First-principles data

| Formula | Symmetry | System | Functional | Remark | Result |
|---|---|---|---|---|---|
| InAl₃As₄ | P4̄3m | oxygen interstitial (Oᵢ), an ordered alloy | DD-RSH-CAM | a lower state may be missing; this method missed its lab check | (0/2-) charge transition level above the VBM 1.03 eV; (0/2-) charge transition level below the CBM 1.22 eV |
| ferroelectric lithium metaniobate | R3c | lead at the lithium position (PbLi) | HSE | spin-orbit coupling matters here, and is left out; the host's gap is unsure | (3+/+) charge transition level above the VBM 2.63 eV; (3+/+) charge transition level below the CBM 2.50 eV |
| monoclinic diarsenic tritelluride | - | palladium interstitial (Pdᵢ) | r2SCAN+rVV10 with HSE06 band edges | a lower state may be missing; spin-orbit coupling matters here, and is left out; less sure for a partly filled d or f shell; a charge may not be stable; this method missed its lab check | (2+/0) charge transition level above the VBM 0.04 eV; (2+/0) charge transition level below the CBM 0.72 eV |
| monoclinic zirconium(IV) oxide | - | complex of nitrogen at the oxygen position and nitrogen at the oxygen position (NO–NO), in its lowest form at each charge | DD-r2SCAN | the spin is unsure; its two charges lie on unlike sites or axes; not checked against measurements | (3+/2+) charge transition level above the VBM 2.58 eV; d(ET − EV)/dp, +3/+2 level 7 meV/GPa; pressure coefficient of EC − ε(+3/+2) -5 meV/GPa |
| β-Ga2O3 | C2/m | Li on Ga's site next to interstitial H, on the Ga site with 4 O neighbours at a mean 1.84 Å, net spin 1 μB at charge +2 and 2 μB at charge +1 | HISS | the same atoms are lower as another defect; this method missed its lab check | (2+/+) charge transition level above the VBM 1.18 eV; (2+/+) charge transition level below the CBM 4.21 eV |
| rhombohedral diantimony tritelluride | - | bromine at the tellurium position (BrTe), on the 3a site with 6 Sb neighbours at a mean 3.17 Å | DD-RSH-CAM + a hydrogenic model with r2SCAN's band mass | an unsure finite-size correction; spin-orbit coupling matters here, and is left out; this method missed its lab check | (+/0) charge transition level above the VBM 0.28 eV; (+/0) charge transition level below the CBM 0.00 eV |
| anatase titanium(IV) oxide | - | manganese at the titanium position (MnTi), net spin 4 μB at charge -1 and 5 μB at charge -2 | r²SCAN | one charge would lose its carrier to a band; this method missed its lab check | (-/2-) charge transition level above the VBM 2.64 eV; (-/2-) charge transition level below the CBM -0.12 eV |
| Te-site Pb in free-standing 2H-MoTe₂ single layer | - | - | r2SCAN+rVV10 + spin-orbit coupling | such values missed their lab check | (-/2-) charge transition level above the VBM 1.41 eV; (-/2-) charge transition level below the CBM -0.37 eV; (-1/-2) charge transition level relative to the vacuum level -3.54 eV |
| zinc-blende GaAs | F-43m | C on As's site next to a vacancy of As, net spin 0 μB at charge 0 and 1 μB at charge -1, in a metastable form at charge 0 | HSE | one charge is never the lowest (negative U) | (0/-) charge transition level above the VBM 1.12 eV; (0/-) charge transition level below the CBM 0.23 eV |
| α-quartz silicon(IV) oxide | P3₂21 | complex of an oxygen vacancy defect and aluminum at the silicon position (VO–AlSi), net spin 0 μB at charge +1 and 1 μB at charge 0, in a metastable form at charge 0 | r²SCAN | one charge is never the lowest (negative U); this method missed its lab check | (+/0) charge transition level above the VBM 4.79 eV; (+/0) charge transition level below the CBM 1.82 eV |
| Ta_Mo in free-standing monolayer 2H-MoS₂ under 2% biaxial compressive strain | - | - | r2SCAN+rVV10 + spin-orbit coupling | such values missed their lab check | (0/-) charge transition level above the VBM 0.47 eV; (0/-) charge transition level below the CBM 1.45 eV; (0/-1) charge transition level relative to the vacuum level -5.56 eV |
| Ge₄SeS₃ | P1̄ | phosphorus at the germanium position (PGe), an ordered alloy, on the 2i site with 2 S + 1 Se neighbours at a mean 2.47 Å | HSE | this method missed its lab check | (+/-) charge transition level above the VBM 1.04 eV; (+/-) charge transition level below the CBM 0.59 eV |